[r2SCAN+rVV10] α-cristobalite SiO2(101) with 4.9 OCH3 per nm², reaction Mo(CO)6 → Mo(CO)5* + CO, 1.63 nm² cell: Mo-O distance at the transition state (a bond that the reaction forms) = 2.68 Å, Mo-C distance at the transition state (a bond that the reaction breaks) = 2.85 Å, lower bound on the transition state's imaginary frequency = 96 cm-1, zero-point correction to the transition-state energy (relative to the separated reactants) = -0.02 eV
[r2SCAN+rVV10] hydroxylated rutile-type SnO2(110) with 4.7 μ1-OH and 4.7 μ2-OH per nm², reaction Mo(CO)6 → Mo(CO)5* + CO, cell footprint 1.29 nm² (remark: sensitive to the slab's thickness): Mo-O distance at the transition state (a bond that the reaction forms) = 2.65 Å, Mo-C distance at the transition state (a bond that the reaction breaks) = 2.74 Å, lower bound on the transition state's imaginary frequency = 117 cm-1, zero-point correction to the transition-state energy (relative to the separated reactants) = -0.03 eV
[r2SCAN+rVV10] bare platinum(111), reaction MoO2(acac)2 → MoO2(acac)* + acac* (MoO2(acac)2 = bis(acetylacetonato)dioxomolybdenum), cell footprint 1.67 nm² (remark: a structure isn't fully relaxed; the saddle covers only part of the step): Mo-O distance at the transition state (a bond that the reaction breaks, shorter of two) = 2.40 Å, Mo-O distance at the transition state (a bond that the reaction breaks, longer of two) = 4.58 Å, lower bound on the transition state's imaginary frequency = 99 cm-1
[r2SCAN+rVV10] hydroxylated w-ZnO(0001) with 5.6 bridging OH nm⁻², reaction MoF6 → MoF5* + F*, cell footprint 1.08 nm² (remark: other bonds change too; the polar slab has an unscreened field): Mo-O distance at the transition state (a bond that the reaction forms) = 1.72 Å, F-Zn distance at the transition state (a bond that the reaction forms) = 2.08 Å, Mo-F distance at the transition state (a bond that the reaction breaks) = 2.85 Å, lower bound on the transition state's imaginary frequency = 83 cm-1
[r2SCAN+rVV10] bare rhodium(111), reaction MoOCl4 → MoCl4* + O*, cell footprint 0.99 nm² (remark: r2SCAN+rVV10's magnetism here may be an artefact): Mo-O distance at the transition state (a bond that the reaction breaks) = 2.78 Å, lower bound on the transition state's imaginary frequency = 51 cm-1